Calculated properties

Within HISS, Si on Hf's site next to a vacancy of O in HfZrO4 (Pc) (on the O site with 2 Hf + 1 Zr neighbours at a mean 2.11 Å, net spin 1 μB at charge -1 and 0 μB at charge -2) (remark: it has rearranged away from the named sites) is found to have a ΔQ in the one-dimensional configuration coordinate diagram (-1/-2) of 3.79 amu^½ Å and a maximum atomic displacement between charge states -1 and -2 of 0.43 Å.

Within r2SCAN meta-GGA, the vacancy-P pair (V_{O}–P_{Si}) in zircon-type ZrSiO4 (most stable geometry for each charge state) (remark: not checked against measurements) is found to have a defect relaxation volume for q = 0 of -0.8 Å3.

Within TASK, As_Ga in the vicinity of the Al2O3/GaAs(001) (As-terminated) interface (interface 2 (lower, As-terminated GaAs (001) vs Al2O3), 5.2 Å into GaAs, site with 4 As bonds) (remark: one site in one model; shallow levels aren't counted) is found to have an energetically favoured charge state with E_F at the top of the GaAs valence band of 2 e and a stable charge q at the GaAs conduction-band edge Fermi level position of 0.00 e.

An ordered monolayer of the phosphonic acid C18H39O3P (R-PO(OH)2 → RPO3H* + ½ H2, R = octadecyl) on bare WC(0001), ending in W (3.42 molecules/nm², 1 per cell) was studied in optB88-vdW on rev-vdW-DF2 geometries (remark: this kind of calculation missed its lab check; such changes were mostly too negative; noisy by about 0.05 eV), where its work function shift relative to the uncoated surface equals -2.48 eV.

The etch step *GaCl2 + *N + HF(g) + HF(g) → *GaCl2-F + *N-H + HF(g), where F is shared with Ga and Ga (HF splitting its H-F bond over GaCl2 and N, with a second HF as the proton's relay) on 3/4-ML Cl-covered GaN(0001) (ML = one Cl per top Ga) (in-plane supercell area: 1.05 nm2) was studied in ωB97M-V//r2SCAN+rVV10 (remark: not checked against measurements; other bonds change too; the polar slab has an unscreened field), where its reaction energy ΔE = E(separated products) − E(separated reactants), best site found equals 0.45 eV.

Within harmonic transition-state theory on optB88-vdW//rev-vdW-DF2, MoF5* → MoF4* + F* on Mo(110) precovered with 10.7 NH/nm² (periodic surface cell of 1.12 square nanometres) (remark: the same calculation in rev-vdW-DF2 missed its lab check on clean surfaces' barriers; the barrier may be too high, as the path starts above the reactants' lowest state; the saddle has no imaginary mode on a rigid slab; the layer rearranges into a higher form than its reference, and a lower one may exist; may be too fast, as any rise to the separated fragments isn't counted) is found to have a base-10 logarithm of the reaction probability per incident gas molecule at 300 °C, if not blocked by the layer of 0.0.

Within r2SCAN ΔSCF on r2SCAN+rVV10 geometries, a C atom (bonded to 2 H, N and C; one of 4 alike) of intact adsorbed Zr(NEtMe)4 on bare NiSi(010), in the setting Pnma, whose b is the shortest axis (coverage 0.44 per nm²) (remark: not checked against measurements; the thin slab distorts; the surface is metastable, as it has a lower form; partly dissociated, with a bond stretched by over 18%) is found to have an initial-state part of the C 1s shift (relative to C bonded to 2 H, N and C in gaseous Zr(NEtMe)4, after adding the adsorbate-free surface's work function) of 1.47 eV.

Within rev-vdW-DF2, the (ethylcyclopentadienyl)(cyclo[C(CHCH3)CHCHCHCH])Co fragment on Co(0001) (remark: an adsorbate's ring lies on the surface, and has nearly left its metal) is found to have a maximum Co-H bond length within the adsorbate of 1.82 Å and a maximum C-H bond length within the adsorbate of 1.16 Å.

Ta on Al's site in zinc-blende AlAs (F-43m) (charge +2, no free-carrier scattering, 1e20 defects/cm³) was studied in HSE06 (partly with r2SCAN force constants) + T-matrix and Boltzmann transport (remark: the same calculation in r2SCAN missed its lab check on dopants that give free carriers; the defect's scattering is probably a little low; from a small supercell, whose images affect the defect strongly), where its average rate of phonon scattering by defects at 0.5 THz equals 0.11 ns⁻¹, its average rate of phonon scattering by defects at 1 THz equals 2.5 ns⁻¹, its average rate of phonon scattering by defects at 1.5 THz equals 34 ns⁻¹, its average rate of phonon scattering by defects at 2 THz equals 210 ns⁻¹, its average rate of phonon scattering by defects at 3 THz equals 89 ns⁻¹ and its average rate of phonon scattering by defects at 4 THz equals 84 ns⁻¹.

Within r2SCAN meta-GGA, a Ga atom (bonded to 5 O at 1.89 to 2.02 Å) (the higher in coupling of 2 such) in amorphous Ga2O3 (defect-free, quenched sample 5) (remark: such values missed their lab check; a learned potential made the glass) is found to have a ⁷¹Ga QCC (C_Q) of 16.1 MHz and a η_Q of 0.25.

antipolar orthorhombic (Pbca) Hf0.5Zr0.5O2 with Mg on 6.25% of the cation sites and compensating vacancies on 3.12% of the O sites (clamped to the polar phase's (111) plane at -2% biaxial strain, in its own lowest orientation, one quasi-random Hf15Zr15Mg2O62 cell) was studied in r2SCAN+rVV10, where its effective coordination of Mg atoms equals 5.7, its average bond length of Mg equals 2.100 Å, its effective coordination of Hf atoms equals 6.7, its average bond length of Hf equals 2.115 Å, its effective coordination of Zr atoms equals 6.6 and its average bond length of Zr equals 2.129 Å.

Al on Si's site next to a vacancy of C in 3C-SiC (F-43m) (in its lowest form at each charge) was studied in DD-r2SCAN (remark: not checked against measurements), where its lowest principal value of the force dipole tensor at defect charge q = +1, Fermi level at the top of the valence band (positive when it dilates the crystal) equals 0.6 eV, its intermediate principal value of the force dipole tensor (elastic dipole, positive for dilation of the crystal) in the +1 charge state, E_F at the valence band top equals 3.3 eV and its highest elastic dipole principal value for the defect with charge +1, Fermi level at the top of the valence band (expansion positive) equals 3.3 eV.

The vacancy-Sn pair (V_{Si}–Sn_{Ge}) in zinc-blende SiGe (No. 216) (an ordered alloy, charge +1, spin 1/2, about Cs symmetry, nucleus: Si with 3 Ge at 2.39 to 2.44 Å and 1 Sn at 2.68 Å, 5.86 Å from the atom with the most spin) was studied in DD-PBE0 on HSE06 geometries (remark: sensitive to the k-mesh; the isotropic part lacks core polarization), where its ²⁹Si isotropic hf coupling (A_xx + A_yy + A_zz)/3 equals -44.5 MHz and its b(²⁹Si) (A∥ = a + 2b) equals -8.08 MHz.

The band of the symmetric Ir-O stretch of O bonded to three Ir (one mode per cell) at the reacting site after the step OH* → O* + H* (earlier: OH is adsorbed alone) on Ir(111) with no preadsorbed species (slab model with a cell area of 1.0 nm²) was studied in r2SCAN+rVV10 (remark: not checked against measurements; the product may have lower forms), where its I_IR per cell (E ⊥ surface) equals 3.6 km/mol.

the reactant complex of the gas-phase protolysis TiF4 + CH3SH → Ti(CH3S)F3 + HF (singlet) was studied in r2SCAN-D4//ωB97X-D3(BJ) (remark: not checked against measurements), where its enthalpy at 298 K with respect to the infinitely separated reactants equals -39.5 kJ mol⁻¹.

Within LAK on r2SCAN geometries, a Zn atom (bonded to 4 O; to 5 O without the defect; 2.27 Å from the defect) at an O vacancy (charge 0; the missing O was bonded to 2 Ga and 2 Zn; nearest metals Zn at 1.5 Å, Ga at 1.5 Å, Zn at 2.3 Å, Ga at 2.3 Å and Ga at 3.5 Å) in a-In–Ga–Zn–O with cation ratio In:Ga:Zn = 1:3:2 (remark: such values missed their lab check; a learned potential made the glass; the sign means little, as η is near 1) is found to have a C_Q (e²qQ/h) of ⁶⁷Zn of -17.2 MHz.

the gas-phase ligand exchange Ta((CH3)3CN)(N(CH3)2)3 + SiH2Cl2 → Ta((CH3)3CN)(N(CH3)2)2Cl + SiH2ClN(CH3)2 was studied in ωB97M-V//ωB97X-D3(BJ) (remark: not checked against measurements), where its relative enthalpy ΔH of the singlet TS in step 1 of 2 at 298 K (separated reactants as zero) equals -20.9 kJ mol⁻¹.

Within DD-r2SCAN, the Sc-N pair (Sc_{Hf}–N_{O}) in o-HfO2 (No. 29) (most stable geometry for each charge state) (remark: not checked against measurements) is found to have a (3+/2+) defect level above the top of the valence band of 1.86 eV, a rate of change with pressure of E_T − E_V for the (+3/+2) level of -21 meV/GPa and a d(E_C − E_T)/dp, +3/+2 level of 32 meV/GPa.

Within binary-encounter-Bethe (BEB) theory on G0W0 levels//ωB97X-D3(BJ), gaseous NiCl2(SMe2) (name: dichloro(dimethyl sulfide)nickel) (remark: not checked against measurements) is found to have a total ionization cross section at an incident electron energy of 70 eV of 19.1 Å², a total ionization cross section at an incident electron energy of 100 eV of 18.8 Å², a total ionization cross section at an incident electron energy of 200 eV of 15.4 Å², a total ionization cross section at an incident electron energy of 500 eV of 9.42 Å² and a total ionization cross section at an incident electron energy of 1000 eV of 5.83 Å².

Within r2SCAN meta-GGA, an added indium atom in amorphous SiOₓ at x = 1.75 (charge state +3, averaged over the lowest-energy site in each cell) (remark: the glass is a bond-switching model) is found to have a total magnetisation of 0.0 μ_B.

Au/RuO2(110) (single adatom, bare surface) was studied in rev-vdW-DF2, where its nearest-neighbor Ru distance at the saddle point of the minimum-barrier hop equals 2.66 Å, its height h at the TS of the most favorable hop, above the top atom of the clean surface equals 1.15 Å, its Bader charge at the transition state for the most favourable hop equals -0.17 e and its magnitude of the adatom's Hirshfeld magnetic moment (spin only) at the easiest hop's transition state equals 0.01 μ_B.

atomic H adsorbed on Si-terminated Mo3Si(110) precovered with 4.4 Cl per nm² (1.35 nm² cell) was studied in rev-vdW-DF2, where its net adsorbate charge (Bader partitioning of the electron density) equals -0.29 e, its ΔΦ_ads equals 0.01 eV and its harmonic ν_max of the adsorbate equals 1750 1/cm.

A Mo atom (bonded to 6 F, and to O of the surface) of intact adsorbed MoF6 on hydroxylated anatase TiO2(001) at a terminal OH coverage of 4.7 nm⁻² (coverage = 0.78/nm2) was studied in r2SCAN on r2SCAN+rVV10 geometries (remark: the real surface's full reconstruction is left out; at best metastable, as a reacted form is lower; less sure, as electrons probably drifted into a level that the hole pulls down), where its Bader atomic charge q(Mo) in the core-hole final state, hole charge counted equals 2.76 e and its increase in the adsorbate's Bader electron population with the core hole (an overestimate of the charge transfer) equals 0.69.

A Tc dopant on a Zr site (Tc_{Zr}) in baddeleyite (ZrO2) (charge +1, spin 1, about C1 symmetry, nucleus: O with 1 Tc at 1.97 Å and 2 Zr at 2.13 to 2.17 Å, 1.97 Å from the atom with the most spin) was studied in HSE06 hybrid DFT, where its ¹⁷O principal hyperfine coupling constant (smallest in magnitude) equals -0.35 MHz, its principal component of A(¹⁷O) with the second-largest magnitude equals 8.82 MHz, its ¹⁷O A-tensor eigenvalue of largest magnitude equals -14.8 MHz and its core-polarization contribution to the ¹⁷O isotropic hyperfine coupling constant equals 6.28 MHz.